DFT results

Crystal  Space group  System  Method  Remark  Result
PtCu2Al  F-43m  -  LDA  doubtful: it includes the strain energy of another functional's geometry  ΔE_f -0.44 eV atom⁻¹
rhombohedral Al2PtCa  R3m  fixed BaPtAl2 cell  PBEsol  -  DOS near E_F (about ±0.2 eV) 0.504 states/eV per atom; average v_F 6.103 10⁵ m/s; free-carrier plasma energy averaged over all directions 5.055 eV; unscreened plasma energy in the basal plane 5.287 eV; intraband plasma frequency ω_p (E ∥ c) 4.554 eV; direction-averaged ρλ 14.27 10⁻¹⁶ Ω m²
trigonal ScAg2CsP2O8  P-3m1  -  PBEsol  -  C33 91.59 GPa; C44 44.55 GPa; Hill-averaged Poisson ratio 0.304; aggregate compressional wave velocity V_P 5.116 km s⁻¹; transverse acoustic velocity v_T in polycrystalline form 2.714 km s⁻¹; Debye temperature from elastic wave velocities 378.8 K
monoclinic Cu2SiS3  -  strained +5.4% in shear between [010] and [100]  r2SCAN  -  strain energy E_s 6.787 meV per atom; shearing stress 2.297 GPa
rhombohedral RbCO3  R-3c  -  TM  -  ΔE_f -1.36 eV atom⁻¹
rhombohedral SnY2CaO6  R3  -  r2SCAN  -  ΔE_f -3.14 eV atom⁻¹
monoclinic TiPb2F8  C2/m  fixed Sn2TiF8 cell  HSE06+BSE  -  binding energy of the lowest zero-momentum exciton 1.065 eV; optical gap (lowest bright exciton) 3.234 eV; n(589 nm) with excitonic effects 1.895
rhombohedral Bi2Au3NaKCs  R3m  -  AM05  -  m_h* (harmonic average over directions) 0.169 m0; ΔH_mix relative to CsNa2Au3Bi2 (R-3m) and CsK2Au3Bi2 (R-3m) 9.395 meV per atom
tetragonal Ba4Ge3O10  I4/mmm  -  MACE-MPA-0 (machine-learned potential)  -  lowest optical-branch frequency at the BZ center (negative for an imaginary mode) 62.07 cm^-1
Fe2Co3Ge  P-3m1  -2% uniaxial strain along [0001]  r2SCAN  -  magnetic moment per atom 1.82 μB per atom
orthorhombic K3Rb3OS2  Fmm2  -  SevenNet-0 (machine-learned potential)  without LO-TO splitting  ω_max(Γ) 331 cm^-1
Ca4AsTe2Cl  I4/mmm  -  PBEsol  -  m_h* (harmonic average over directions) 0.591 m0; shear modulus (VRH average) 23.66 GPa; Young's modulus (Voigt–Reuss–Hill average) 58.75 GPa; C11 96.91 GPa; C12 15.95 GPa
orthorhombic CoFeMn2  Pmm2  at 4 gigapascals  r2SCAN+SOC  -  DOS near E_F (about ±0.2 eV) 1.069 states/eV per atom
tetragonal NiAl5  P4/mmm  -  EAM (force field)  without LO-TO splitting  ω_max(Γ) 292 cm^-1
Ta4CoSi  I422  -  HSE06  -  volume 15.6 Å³/atom
orthorhombic Pd5Mg  Cmmm  at 3 gigapascals  r2SCAN  -  maximum first-shell bond length around palladium 2.784 Å; change in cell volume -1.799 %
orthorhombic CoW  Pmma  -  LDA  -  volume 12.4 Å³/atom
Ag2CdGeS2Te2  C2  -  r2SCAN  -  m_h* (harmonic average over directions) 0.271 m0; highest Γ-point phonon frequency of the simulation cell 350.4 cm^-1
rhombohedral Al2In2Sc3N7  R-3m  biaxially strained by +2% in the (0001) plane  HSE06  -  theoretical lowest direct bandgap 2.427 eV; strain energy E_s 13.60 meV per atom; average in-plane stress (tensile positive) 9.796 GPa
rhombohedral Zn4CdS5  R3m  -  PBEsol  -  m_h* (harmonic average over directions) 0.511 m0; shear modulus (VRH average) 29.38 GPa; Young's modulus (Voigt–Reuss–Hill average) 77.79 GPa; C11 113.6 GPa; C12 55.83 GPa
orthorhombic Fe8WMo  Cmmm  -  PET-OMat-S (machine-learned potential)  -  bulk elastic modulus 186 GPa
rhombohedral Zn4HgSSe4  R3m  -  Stillinger-Weber (force field)  -  bulk elastic modulus 65 GPa
orthorhombic HfSr2O4  Pbam  biaxially strained by -1.5% in the (001) plane  PET-OMat-S (machine-learned potential)  -  volume 14.8 Å³/atom
trigonal Cd2SeTe  P3m1  -  SG4  -  lowest optical-branch frequency at the BZ center (negative for an imaginary mode) 24.79 cm^-1
orthorhombic Al4NAs3  Amm2  -  PBEsol  -  lowest optical-branch frequency at the BZ center (negative for an imaginary mode) 61.55 cm^-1
orthorhombic ZnIr3  Cmmm  -  HSE12  -  DOS near E_F (about ±0.2 eV) 0.547 states/eV per atom; average v_F 6.290 10⁵ m/s
SiSn  P63mc  -1% biaxial strain in the (0001) plane  PBEsol  -  strain energy E_s 2.460 meV per atom; average in-plane stress (tensile positive) -1.486 GPa
rhombohedral Pb5Se4Te  R-3m  biaxially strained by -2% in the (0001) plane  PBEsol  -  lowest optical-branch frequency at the BZ center (negative for an imaginary mode) 33.66 cm^-1
monoclinic Cs5F4Cl  C2/m  strained +1.12% in shear between [100] and [010]  r2SCAN  -  average nearest-neighbor distance 3.005 Å; distance from fluorine to the closest atom in its first coordination shell 2.932 Å; maximum first-shell bond length around fluorine 3.345 Å
Ir4Ni  Immm  -  HSE06  without LO-TO splitting  ω_max(Γ) 236 cm^-1
rhombohedral AcCsTeSe  R3m  uniaxial [11-20] strain of +0.5%  r2SCAN  -  strain energy E_s 0.128 meV per atom; axial stress under uniaxial loading (tensile positive) 0.191 GPa
hexagonal TlYSSe  P-6m2  -  HSE06  -  theoretical lowest direct bandgap 3.058 eV; m_h* (harmonic average over directions) 0.310 m0; shear modulus (VRH average) 24.10 GPa; Young's modulus (Voigt–Reuss–Hill average) 61.17 GPa; C11 79.38 GPa; C12 27.10 GPa